DFT results

[rev-vdW-DF2] the reaction CH3CH2OH* → CH2CH2OH* + H* on Ir(111) precovered with 2.5 Me-amd per nm², 1.61 nm² cell, Me-amd: N,N'-dimethylacetamidinate (remark: not checked against measurements): reaction energy E_rxn, non-interacting separate adsorbates = 0.17 eV